With r2SCAN meta-GGA, we obtain for Ga2Si2O7 (C2/m, No. 12) ([001] axis strained uniaxially by -1.2%) a maximum first-shell bond length around silicon of 1.639 angstrom and a ⟨ε⊥⟩ of 0.360 %.

With HSE06 hybrid DFT, we obtain for Ag4SnSiS2Te4 (Cm, No. 8) ([010] axis strained uniaxially by +3.6%) a maximum first-shell bond length around silicon of 2.488 angstrom and a ⟨ε⊥⟩ of -1.280 %.

With r2SCAN meta-GGA, we obtain for VW2Si6 (Immm, No. 71) a maximum first-shell bond length around silicon of 2.667 angstrom.

Calculations on SnSi4C (Imm2) with r2SCAN meta-GGA yield a maximum first-shell bond length around silicon of 2.519 angstrom.

Calculations on Zn2Si2PSb2As (C2, No. 5) (biaxially strained by +1.5% in the (001) plane) with HSE06 hybrid DFT yield a maximum first-shell bond length around silicon of 2.571 angstrom and an out-of-plane strain normal to (001) of -1.031 %.

With r2SCAN meta-GGA, we obtain for Sn4GeSi3 (Cm, No. 8) (biaxially strained by -0.8% in the (001) plane) a maximum first-shell bond length around silicon of 2.691 angstrom and an out-of-plane strain normal to (001) of 0.575 %.

With r2SCAN meta-GGA, we obtain for SnSi7C2 (Cm, No. 8) (biaxially strained by -0.8% in the (001) plane) a maximum first-shell bond length around silicon of 2.536 angstrom and an out-of-plane strain normal to (001) of 0.454 %.